Calculated properties

| Formula | Symmetry | Functional | Result | experiment |
|---|---|---|---|---|
| tetragonal iron(III) fluoride | I4/mcm | r²SCAN+U | calculated density 3.38 g cm⁻³ | FeF3 (R-3c): density 3.52 g/cm³ (293 K) |
| TlCuMgSe2 | I-4m2 | DFT-PBEsol | calculated density 6.62 g cm⁻³ | - |
| orthorhombic bismuth nickelate | Pnma | r²SCAN+U | calculated density 9.09 g cm⁻³; energy above the convex hull of competing phases 53 meV per atom; electronic density of states at the Fermi level N(EF) 0.41 per eV per atom | - |
| cubic Cs-Pt-Hg compound Cs2PtHg | Fm-3m | DFT-r2SCAN | calculated density 7.38 g cm⁻³; energy above the convex hull of competing phases 107 meV per atom; atomisation energy per atom 1.94 eV atom⁻¹ | - |
| rhombohedral silver copper sulfide (AgCu3S5) | R3m | DFT-r2SCAN | calculated density 4.67 g cm⁻³; energy above the convex hull of competing phases 41 meV per atom; atomisation energy per atom 3.44 eV atom⁻¹; electronic density of states at the Fermi level N(EF) 0.36 per eV per atom | - |
| tetragonal LiCuB2Se4 | I-4 | DFT-r2SCAN | calculated density 4.92 g cm⁻³; atomisation energy per atom 3.91 eV atom⁻¹ | - |
| CsNiI3 | P63/mmc | DFT-r2SCAN | calculated density 4.91 g cm⁻³; energy above the convex hull of competing phases -1 meV per atom; atomisation energy per atom 2.74 eV atom⁻¹ | - |
| B2O3 | C2 | DFT-r2SCAN | calculated density 2.39 g cm⁻³; energy above the convex hull of competing phases 21 meV per atom; atomisation energy per atom 6.70 eV atom⁻¹ | B2O3 (amorphous, vitreous): density 1.8766 g/cm³ (273 K); B2O3 (phase not stated): cohesive energy 6.467 eV per atom (heats of formation) |
| Cu3FeS4 | I-42m | DFT-r2SCAN | calculated density 4.41 g cm⁻³; energy above the convex hull of competing phases 1 meV per atom; atomisation energy per atom 3.93 eV atom⁻¹; electronic density of states at the Fermi level N(EF) 0.47 per eV per atom | Cu3FeS4 (idaite): density 4.2 g/cm³ (specific gravity) |
| trigonal rubidium hexafluorostannate | P-3m1 | DFT-r2SCAN | calculated density 4.43 g cm⁻³; atomisation energy per atom 4.11 eV atom⁻¹ | - |
| hexagonal magnesium cobalt phosphide (MgCo6P4) | P-6m2 | DFT-r2SCAN | calculated density 6.78 g cm⁻³; atomisation energy per atom 4.50 eV atom⁻¹; electronic density of states at the Fermi level N(EF) 0.40 per eV per atom | - |
| rhombohedral lithium manganese chloride (LiMnCl3) | R3c | DFT-r2SCAN | calculated density 2.77 g cm⁻³; energy above the convex hull of competing phases 13 meV per atom; atomisation energy per atom 3.53 eV atom⁻¹ | - |
| tetragonal cesium nickel selenide (CsNi2Se2) | I4/mmm | r²SCAN+rVV10 | calculated density 6.13 g cm⁻³; energy above the convex hull of competing phases 58 meV per atom; atomisation energy per atom 3.85 eV atom⁻¹; electronic density of states at the Fermi level N(EF) 0.67 per eV per atom | - |
| orthorhombic barium iridate | Pnma | DFT-PBE | calculated density 8.15 g cm⁻³; energy above the convex hull of competing phases -12 meV per atom; atomisation energy per atom 5.36 eV atom⁻¹; electronic density of states at the Fermi level N(EF) 0.61 per eV per atom | BaIrO3 (9R, C2/m): density 8.84 g/cm³ (crystallographic density) |
| scheelite-type ScVO4 | I41/a | DFT-r2SCAN | calculated density 4.25 g cm⁻³; energy above the convex hull of competing phases 24 meV per atom; atomisation energy per atom 6.46 eV atom⁻¹ | ScVO4 (I41/amd): density 3600 kg/m³, or 3.6 g/cm³ |
| trigonal lutetium yttrium phosphide (LuY2P3) | P-3m1 | DFT-r2SCAN | calculated density 5.53 g cm⁻³; energy above the convex hull of competing phases 3 meV per atom; atomisation energy per atom 5.63 eV atom⁻¹; electronic density of states at the Fermi level N(EF) 0.08 per eV per atom | - |
| rhombohedral magnesium cobalt hydride (MgCoH3) | R-3c | DFT-r2SCAN | calculated density 3.97 g cm⁻³; energy above the convex hull of competing phases 42 meV per atom; atomisation energy per atom 2.90 eV atom⁻¹ | - |
| Zr2Mn2N | P-3m1 | r²SCAN+rVV10 | calculated density 6.31 g cm⁻³; energy above the convex hull of competing phases 216 meV per atom; atomisation energy per atom 5.44 eV atom⁻¹; electronic density of states at the Fermi level N(EF) 0.53 per eV per atom | - |
| Be2ReO3(CN)3 | R3 | DFT-r2SCAN | calculated density 4.12 g cm⁻³; energy above the convex hull of competing phases 639 meV per atom; atomisation energy per atom 5.64 eV atom⁻¹ | - |
| hexagonal potassium iron hydride (KFeH3) | P63/mmc | DFT-PBE | calculated density 2.45 g cm⁻³; energy above the convex hull of competing phases -12 meV per atom; atomisation energy per atom 2.61 eV atom⁻¹; electronic density of states at the Fermi level N(EF) 0.45 per eV per atom | - |
| ThPtGe | P63mc | DFT-HSE06 | calculated density 12.81 g cm⁻³ | - |
| CaO2 | I4/mmm | r²SCAN+rVV10 | calculated density 3.39 g cm⁻³; energy above the convex hull of competing phases 76 meV per atom; atomisation energy per atom 4.79 eV atom⁻¹ | density 3.23 g/cm³ |
| monoclinic iron fluoride (Fe4F13) | Cm | r²SCAN+U | calculated density 3.51 g cm⁻³; energy above the convex hull of competing phases 48 meV per atom | - |
| hexagonal bismuth triiodide | P63/mcm | r²SCAN+rVV10 | calculated density 5.54 g cm⁻³; atomisation energy per atom 2.20 eV atom⁻¹ | BiI3 (R-3): cohesive energy 1.62 eV per atom (heats of formation); BiI3 (hexagonal, R-3): density 5.8 g/cm³ (298 K) |
| trigonal lithium niobium telluride (LiNb2Te4) | P-3m1 | r²SCAN+D4 | calculated density 6.68 g cm⁻³; electronic density of states at the Fermi level N(EF) 0.552 per eV per atom | - |
| LuOCl | R-3m | rev-vdW-DF2 | calculated density 6.83 g cm⁻³; energy above the convex hull of competing phases -97 meV per atom | - |
| hexagonal beryllium titanium nitride (Be3Ti2N4) | P63/mmc | DFT-r2SCAN | calculated density 4.11 g cm⁻³; energy above the convex hull of competing phases 56 meV per atom; atomisation energy per atom 5.92 eV atom⁻¹; electronic density of states at the Fermi level N(EF) 0.20 per eV per atom | - |
| BaPd2SbF | P4/nmm | r²SCAN+rVV10 | calculated density 7.17 g cm⁻³; atomisation energy per atom 4.37 eV atom⁻¹; electronic density of states at the Fermi level N(EF) 0.254 per eV per atom | - |
| Cs6NaSbPo | P-6 | r²SCAN+rVV10 | calculated density 3.53 g cm⁻³; atomisation energy per atom 1.83 eV atom⁻¹ | - |
| orthorhombic CsLaAlAsTe2 | Cmcm | DFT-PBE | calculated density 4.68 g cm⁻³; energy above the convex hull of competing phases 84 meV per atom; atomisation energy per atom 3.78 eV atom⁻¹ | - |
| monoclinic BeCN2 | Cm | r²SCAN+rVV10 | calculated density 2.23 g cm⁻³; atomisation energy per atom 5.84 eV atom⁻¹ | - |
| orthorhombic Nb-W-Os compound Nb2WOs5 | Cmmm | DFT-r2SCAN | calculated density 17.87 g cm⁻³; energy above the convex hull of competing phases 67 meV per atom; atomisation energy per atom 7.76 eV atom⁻¹; electronic density of states at the Fermi level N(EF) 0.49 per eV per atom | - |